Computed values

## Cs4HgCdSn2 (space group Pmma), (010) surface
r2SCAN+rVV10 results
surface energy σ: 0.23 J m⁻²